Calculated properties

With DFT (PBEsol), we obtain for MoW3B8 (P3m1, trigonal) a lattice constant a of 3.003 angstrom and a c lattice constant of 13.91 angstrom.

With DFT (PBE), we obtain for W3Ge2Si4 (Fmm2) a calculated electronic band gap of 0.0 eV.

Calculations on the (100) CoMoSi surface (Pnma, orthorhombic) (12.1 Å thick film) with revPBE yield a calculated electronic band gap of 0.0 eV.

With PET-OMat-S (machine-learned potential), we obtain for TiVFe2 (P4/mmm) a cell volume per atom of 12 Å3/atom.

With DFT (PBEsol), we obtain for MoVTaTiSi8 (Pmm2, orthorhombic) a mean density of states in a window of roughly ±0.4 eV centred on E_F of 0.482 states/eV per atom.

Calculations on the (100) NiTiSi2 surface (Pmn21, orthorhombic) (7.6 Å thick film) with DFT (PBE) yield a mean density of states in a window of roughly ±0.2 eV centred on E_F of 0.474 states/eV per atom.

With DFT-LDA, we obtain for NiFeMn2 (P4mm, tetragonal) (remark: doubtful) a magnetization M of 0.4 Bohr magnetons per atom.

Calculations on Si_Ga (site 1 of 2) in AlGa2As3 (P3m1, trigonal) (substitution level 1/8) with DFT (r2SCAN) yield a lattice constant a of 4.026 angstrom, a c lattice constant of 9.775 angstrom, a ⟨d⟩ from the doped site to its 4 NNs of 2.407 angstrom and a per-atom volume change ΔV/V_0 of 0.310 %.

Calculations on 3R-In2ZnS4 with rev-vdW-DF2 yield a formation energy of -0.7 eV/atom.

Calculations on NaLiTa2O6 (R3) with DFT-LDA (remark: doubtful: it includes the strain energy of another functional's geometry) yield a formation energy of -3.0 eV/atom.

Calculations on a neutral Ba vacancy in BaAg2TiS4 (I222) (32-atom cell) with DFT (r2SCAN) yield an average outward movement of the atoms coordinating the defect site of 0.080 angstrom and a largest displacement of a host atom of 0.278 angstrom.

With DFT (PBE), we obtain for Ti substituting for Nb in TaNb2C3 (P-3m1) (1 in 8) (remark: doubtful: it includes the strain energy of another functional's geometry) a substitution energy of -0.7 eV.

Calculations on the (100) orthorhombic Bi2Se3 surface (Pnma, orthorhombic) (5.8 Å thick film) with HSE06@PBE yield a calculated E_g (direct) of 1.786 eV. As measured, bulk Bi2Se3 (rhombohedral, R-3m) has a band gap of 0.3 eV (single crystal).

Calculations on the (010) VNbO5 surface (Cm, monoclinic) (5.6 Å thick film) with DFT (PBE) yield a γ_surf of 0.4 J m-2.

With PBE+D3(BJ), we obtain for a 2D form of GaAgBr4 (C2/m, monoclinic) (2 monolayers) an ionization potential of 6.0 eV.

With PET-OMAD-S (machine-learned potential), we obtain for Ga_Pt (4-fold site) in jacutingaite (HgPt2Se3) (substitution level 1/12) a substitution energy of 0.4 eV.